Computed values

## BaCaHgTe3 (Cmcm)
HSE06 hybrid DFT results
calculated least direct gap: 1.62 eV
calculated band gap with spin-orbit coupling: 1.34 eV

## tetragonal InAgSe2, spin-unpolarized
r2SCAN+rVV10 results
calculated least direct gap: 0.37 eV
experimental value: InAgSe2 (chalcopyrite, I-42d): band gap = 1.2 eV (298 K)

## tetragonal In2AgSbTe2 (I-4m2)
HSE06 hybrid DFT results
calculated least direct gap: 0.47 eV
density: 5.73 g/cm³
energy above competing phases: 9 meV/atom

## MgSnAsP (I212121)
HSE06 hybrid DFT results
calculated least direct gap: 1.68 eV
calculated band gap with spin-orbit coupling: 1.62 eV
density: 3.94 g/cm³
energy above competing phases: 4 meV/atom

## In5SnSb3Te (C2221)
HSE06 hybrid DFT results
calculated least direct gap: 0.36 eV
calculated band gap with spin-orbit coupling: 0.13 eV

## monoclinic PbGeF6 (P2_1/c), spin-unpolarized
PBE0 results
calculated least direct gap: 7.76 eV
density: 5.14 g/cm³

## tetragonal SnCdAg2Te4 (I-42m)
r2SCAN+rVV10 results
calculated least direct gap: 0.15 eV

## monoclinic Ag2TeO3 (P2_1/c)
HSEsol results
calculated least direct gap: 3.31 eV
calculated band gap with spin-orbit coupling: 3.11 eV
density: 7.24 g/cm³
energy above competing phases: 64 meV/atom

## tetragonal InSi2Sb (I-42d)
r2SCAN+rVV10 results
calculated least direct gap: 0.72 eV

## triclinic Hf7MnSrO16 (P1)
PBE0 results
calculated least direct gap: 5.88 eV
density: 8.88 g/cm³
energy above competing phases: 41 meV/atom

## tetragonal Zn4RbP3 (P4/mmm)
HSE06 hybrid DFT results
calculated least direct gap: 0.99 eV
calculated band gap with spin-orbit coupling: 0.97 eV

## BaHoAgS3 (C2/m)
HSE06+D3 results
remark: 4f levels left out
calculated least direct gap: 1.74 eV

## Cu2B2Se3S (C2)
HSE06 hybrid DFT results
calculated least direct gap: 2.36 eV

## cubic BiK3O3 (I-43m)
r2SCAN meta-GGA results
calculated least direct gap: 3.38 eV

## LiCaAs (Pnma)
HSE06 hybrid DFT results
calculated least direct gap: 1.84 eV

## PbFCl-type BaIF
HSE06 hybrid DFT results
calculated least direct gap: 4.98 eV
calculated band gap with spin-orbit coupling: 4.61 eV

## Ba3P4 (Fdd2)
HSE06 hybrid DFT results
calculated least direct gap: 1.09 eV
calculated band gap with spin-orbit coupling: 1.09 eV

## orthorhombic NbTi3KO9 (Pmn2_1)
HSE06 hybrid DFT results
calculated least direct gap: 4.37 eV
calculated band gap with spin-orbit coupling: 4.16 eV

## tetragonal TaAlO4 (I4_1md)
HSE06 hybrid DFT results
calculated least direct gap: 4.31 eV

## CaRe2O8 (P-3m1)
HSE06 hybrid DFT results
calculated least direct gap: 5.53 eV

## MgCdBr4 (I-4)
HSE06 hybrid DFT results
calculated least direct gap: 4.73 eV
density: 3.29 g/cm³
energy above competing phases: 47 meV/atom

## orthorhombic Cs2Te3 (Cmc2_1)
HSE06 hybrid DFT results
calculated least direct gap: 1.30 eV
calculated band gap with spin-orbit coupling: 1.14 eV

## rhombohedral MoSc6O12 (R-3)
r2SCAN meta-GGA results
calculated least direct gap: 2.92 eV

## monoclinic AlCuSeS (Cc)
HSE06 hybrid DFT results
calculated least direct gap: 2.69 eV
calculated band gap with spin-orbit coupling: 2.68 eV

## cubic Be17Ca12O29 (F-43m)
HSE06 hybrid DFT results
calculated least direct gap: 5.05 eV

## AgC6F5 (Cmcm)
r2SCAN+rVV10 results
calculated least direct gap: 3.64 eV

## Zr2TiSnO8 (P2)
HSE06 hybrid DFT results
calculated least direct gap: 4.68 eV

## orthorhombic SmKF4 (Pnma)
HSE06 hybrid DFT results
remark: 4f levels left out
calculated least direct gap: 9.61 eV

## β-La2WO6 (P212121)
HSE06 hybrid DFT results
calculated least direct gap: 4.81 eV

## CdGeO3 ilmenite
HSE06 hybrid DFT results
calculated least direct gap: 3.52 eV
calculated band gap with spin-orbit coupling: 3.36 eV

## normal spinel SnMg2O4
HSE06 hybrid DFT results
calculated least direct gap: 3.83 eV
density: 4.89 g/cm³
energy above competing phases: 40 meV/atom
experimental value: density = 4.74 g/cm³

## monoclinic MnBaB2O5 (P2_1/c)
HSE06 hybrid DFT results
calculated least direct gap: 4.26 eV
calculated band gap with spin-orbit coupling: 4.23 eV